Computed values

scalar-relativistic r²SCAN predicts that an isolated pair of neutral Cu and Kr atoms (lowest electronic state found) has a highest occupied orbital energy (2 Å apart) of -3.94 eV, a highest occupied orbital energy (2.2 Å apart) of -4.14 eV, a highest occupied orbital energy (2.4 Å apart) of -4.36 eV and a highest occupied orbital energy (2.6 Å apart) of -4.57 eV.

DFT-r2SCAN predicts that a Si vacancy with added H near the interface of SiO2 on the polar faces of 4H-SiC (3.2 Å into the 4H-SiC from interface 1, the Si face, (0001), of 4H-SiC against SiO2) (remark: one site in one model; the same calculation in HSE06 missed its lab check) has a transition level above valence band of 4H-SiC (-1/-2) of 1.68 eV and a transition level above valence band of 4H-SiC (-2/-3) of 2.30 eV.

PBEsol on HSE06 geometries gives a pair made of H in an interstitial position and a Si-site vacancy ($\mathrm{H_{i}}$–$\mathrm{V_{Si}}$) in 4H-silicon carbide [P6$_3$mc] (4H polytype, charge 0, spin 3/2, on the hexagonal site of Si, about C3v symmetry) (remark: such values missed their lab check; a state with opposed spins is lower; not HSE06's ground state; not corrected for spin contamination) a zero-field splitting D (spin-spin part only) of 1069 MHz and a size of the zero-field splitting E (spin-spin part only) of 0.00 MHz.

DFT-PBEsol gives a single Ir atom adsorbed on the pristine β-Si$_3$N$_4$(0001) surface (remark: the same calculation in r2SCAN+rVV10 missed its lab check on metal adatoms; the surface is metastable, as it has a lower form) an adsorption energy from the free atom (negative if bound) of -6.865 eV.

ωB97M-V/SMD//B3LYP-D4 gives the first transition state in the aqueous cleavage of the Si-N bond of Si(NHSiH3)2(OH)-NHSiH3 (a cluster model of silicon nitride) by HF2⁻ with NH4⁺ (3 further explicit waters, etchant at 1 mol/L, its parts already together, associative path; at this point: Si-F forms) a Si-N Wiberg bond order (bond to the leaving group) of 0.55, an intrinsic atomic orbital charge on the central Si of 1.78 e, an intrinsic atomic orbital charge on the leaving N of -0.97 e and a Si-F Wiberg bond order (forming bond) of 0.20.

B2GP-PLYP-D3(BJ)//ωB97X-D3(BJ) gives the gas-phase ion-pair formation e⁻ + Zr(NH2)(NMe2)2 → Zr(NH2)(NMe2)⁺ + NMe2⁻ + e⁻ (remark: not checked against measurements) a thermochemical threshold energy at 0 K of 9.22 eV.

LAK + Boltzmann transport with a constant mean free path predicts that oP10-chromium tetraboride (r2SCAN structure, axes c < a < b) (remark: not checked against measurements) has a transverse orbital magnetoresistance Δρ/ρ (averaged over three axes, with field times mean free path at 100 T nm) of 1.9 %, a transverse orbital magnetoresistance Δρ/ρ (averaged over three axes, with field times mean free path at 1000 T nm) of 67 %, a longitudinal orbital magnetoresistance Δρ/ρ (averaged over three axes, with field times mean free path at 100 T nm) of 0.96 % and a longitudinal orbital magnetoresistance Δρ/ρ (averaged over three axes, with field times mean free path at 1000 T nm) of 19 %.

DFT-r2SCAN predicts that an O atom (bonded to 1 In and 3 Zn; 2.67 Å from the defect) at an O vacancy (charge +2; the missing O was bonded to 3 In and 1 Zn; nearest metals In at 2.4 Å, In at 2.6 Å, Zn at 2.8 Å, In at 3.2 Å and Zn at 3.3 Å) in low-density amorphous InGaZnO$_4$ (5.24 g/cm³) (remark: such values missed their lab check; a learned potential made the glass; includes a lasting rearrangement of the glass) has a quadrupole coupling C_Q of ¹⁷O of -2.44 MHz and a field-gradient asymmetry η of 0.50.

r²SCAN + defect scattering theory gives off-center O_Si in ditantalum silicide [I4/mcm] (remark: not checked against measurements; spin-orbit coupling would change it) a residual resistivity in the dilute limit (averaged over directions) of 33.3 μΩ cm per at.%, a residual resistivity in the dilute limit (along a) of 37.4 μΩ cm per at.% and a residual resistivity in the dilute limit (along c) of 24.9 μΩ cm per at.%.

rev-vdW-DF2 gives SiIN(C(CH$_3$)(NCH$_3$))(CH$_3$)* → Me-amd* + SiI* on the Ni/Si-terminated NiSi(111) surface (Me-amd: N,N'-dimethylacetamidinate) (remark: not checked against measurements) a reaction energy (each species adsorbed separately) of -0.85 eV.

r²SCAN+rVV10 predicts that the etch step (*Si)2(*SiH)SiH + HCl(g) → (*Si)2(*SiH)SiCl + H2(g) (HCl replacing H) on Si(100)-(2×1), with one H on each dimer atom (1.18 nm² cell) has a length of the new Si-Cl bond in the product of 2.08 Å.

HSE06 ΔSCF on r²SCAN+rVV10 geometries gives an O atom (in C5H7O2; bonded to C, and to Mg of the surface; accepting an H bond from O; one of 2 alike) of reacted acetylacetone (enol) (split into C5H7O2 (on Mg) and H (on O)) on clean MgO(100) surface (coverage 0.71 per nm²) (remark: not checked against measurements; other products may be lower) a core-level O 1s binding-energy shift (relative to O bonded to C in gaseous Hacac) of -1.83 eV.

DFT (LDA) predicts that polar orthorhombic (Pca21) ZrO$_2$ with Sc on 6.25% of the cation sites and compensating vacancies on 1.56% of the O sites ((111) film at +2% biaxial strain, one quasi-random Zr30Sc2O63 cell, single domain, axis 1 the long one and 3 along the polarization as counted from fluorite) (remark: not checked against measurements) has a piezoelectric constant d33,f of a clamped film (along its normal) of 2.01 pm/V.

RPBE gives intergranular diffusion of Pt along the Σ5 (310)[001] symmetrical tilt boundary in fcc Cu (remark: the same calculation in r2SCAN missed its lab check) an energy of the substitutional Pt above the most stable state of Pt there of 0.00 eV, an energy of the pair of substitutional Pt and a vacancy on Cu sites above the most stable state of Pt there of 0.58 eV and an energy of the Pt interstitial or interstitialcy above the most stable state of Pt there of 0.29 eV.

optB88-vdW//rev-vdW-DF2 gives the CN adlayer on the Si-terminated TaSi$_2$(10$\bar{1}$2) surface (1.53 nm² cell) (remark: not checked against measurements; the surface itself rearranges; lies above a mixture of thinner and denser layers in rev-vdW-DF2) a mean formation energy per adsorbate (7.9 per nm², against CH4(g), NH3(g) and H2(g)) of 2.25 eV.

ωB97X-D3(BJ) predicts that gaseous SiI(OMe)3 (name: iodotrimethoxysilane) has a Si-I distance of 2.436 Å, a Si-O distance (center to ligand) of 1.617 Å, a I-Si-O angle of 109 degrees and a O-Si-O angle of 110 degrees.

DD-PBE0 on HSE06 geometries predicts that interstitial H next to interstitial O in monoclinic HfO2 [P21/c] (charge 0, spin 1/2, about C1 symmetry, nucleus: O with 1 O at 2.02 Å, 3 Hf at 2.18 to 2.19 Å and 1 H at 2.28 Å, with the most spin) (remark: this charge is never the stable one) has an isotropic ¹⁷O hyperfine coupling a of -44.4 MHz, an axial ¹⁷O hyperfine coupling b (A∥ = a + 2b) of -110 MHz, a quadrupole coupling eQVzz/h of ¹⁷O of -9.98 MHz and a net spin on the atom (in its Voronoi cell) of 0.669 electrons.

a collision-limit estimate on ωB97M-V//PBE0-D3(BJ) predicts that the gas-phase reaction [Mg(OH)2]2 → 2 Mg(OH)2 (remark: not checked against measurements) has a log10 of an upper bound on the high-pressure rate constant in s⁻¹ (200 °C) of -12.1, a log10 of an upper bound on the high-pressure rate constant in s⁻¹ (300 °C) of -6.7 and a log10 of an upper bound on the high-pressure rate constant in s⁻¹ (400 °C) of -3.0.

PBE0-D3(BJ)//ωB97X-D3(BJ) predicts that the gas-phase dissociative ionization e⁻ + BEt3 → BEt2⁺ + C2H5 + 2 e⁻ (remark: not checked against measurements) has a thermochemical threshold energy at 0 K of 10.01 eV.

scalar-relativistic ωB97M-V gives the carbon–calcium neutral-atom pair in isolation (lowest electronic state found, relative to the separate atoms) (remark: not checked against measurements) an interaction energy (0.8 Å apart) of 66.77 eV, an interaction energy (0.9 Å apart) of 38.29 eV, an interaction energy (1 Å apart) of 22.32 eV, an interaction energy (1.1 Å apart) of 13.38 eV, an interaction energy (1.2 Å apart) of 8.262 eV and an interaction energy (1.3 Å apart) of 5.154 eV.

ωB97M-V/SMD//B3LYP-D4 predicts that the cleavage of the Si-Cl bond in SiCl$_3$-Cl by aqueous F⁻ (3 further explicit waters, etchant at 1 mol/L, associative path) (remark: this method missed its lab check; rough, as its top isn't a saddle) has a gas-phase electronic part of the Gibbs energy barrier at 25 °C of -20.3 kJ/mol, a continuum solvation part of the Gibbs energy barrier at 25 °C of 5.1 kJ/mol, a zero-point part of the Gibbs energy barrier at 25 °C of 4.5 kJ/mol, a thermal enthalpy part of the Gibbs energy barrier at 25 °C of 3.9 kJ/mol and an entropic (-TΔS) part of the Gibbs energy barrier at 25 °C of 46.3 kJ/mol.

DFT-HSE06 gives vacant N site near the boundary between SiO$_2$ and GaN(1$\bar{1}$00) (1.8 Å into the GaN from interface 2, at a site bonded to 4 Ga) (remark: one site in one model; one charge is only metastable; not converged with the cell's size; this method missed its lab check) a transition level above valence band of amorphous SiO2 (-2/-3) of 5.77 eV and a transition level below conduction band of amorphous SiO2 (-2/-3) of 1.70 eV.

optB88-vdW//rev-vdW-DF2 predicts that the reaction of adsorbed MoF$_6$ with adsorbed AlH$_2$ to form adsorbed MoF$_5$ and AlH$_2$F on Mo(110) (remark: the same calculation in rev-vdW-DF2 missed its lab check; an adsorbed state has a lower form, perhaps behind a barrier; a lower path, on which other bonds change too, may exist; only an estimate, as no saddle converged) has an activation barrier from the separately adsorbed reactants of 0.19 eV.

rev-vdW-DF2 predicts that Ta(HCl)(NH) adsorbed on N-terminated ε-TaN(10-11) (remark: some starts fell apart, so it may be short-lived) has a net Bader charge on the adsorbate of 0.46 e, a work function change on adsorption (one adsorbate per 1.12 nm²) of -0.41 eV and a highest harmonic wavenumber of the adsorbate of 3455 cm-1.